Simulation summary

Within HISS, low-density a-InGaZnO<sub>4</sub> (4.75 g/cm³) with interstitial H (168-atom supercell, sample 7, E<sub>F</sub> at the CBM, referenced to ½H<sub>2</sub>) (remark: a learned potential made the glass; not checked against measurements; includes a lasting rearrangement of the glass) is found to have a formation energy at the energetically preferred site for a hydroxyl beside a pair of trapped electrons, net charge -1 of -1.19 eV.